Computed values

| formula | symmetry | functional | remark | highest zone-center phonon [cm⁻¹] |
|---|---|---|---|---|
| VWO5 | Amm2, orthorhombic | MACE-MPA-0 (machine-learned potential) | without LO-TO splitting | 805 |
| Ti2MoNi | P4/mmm, tetragonal | MACE-MPA-0 (machine-learned potential) | without LO-TO splitting | 277 |
| Sc2InAlN4 | P4/mmm, tetragonal | PET-OMat-S+D3(BJ) (machine-learned potential) | without LO-TO splitting | 754 |
| RuCo2PtSi8 | P4/mmm, tetragonal | MACE-MPA-0 (machine-learned potential) | without LO-TO splitting | 353 |
| SnO | Pmn21, orthorhombic | rVV10 | without LO-TO splitting | 464 |
| Th2Cu | I4/mcm, tetragonal | r²SCAN | without LO-TO splitting | 137 |
| NiGe2 | P-3m1, trigonal | MACE-MPA-0 (machine-learned potential) | without LO-TO splitting | 196 |
| Sn2GeSiO8 | Pm | rigid-ion Morse (force field) | without LO-TO splitting | 928 |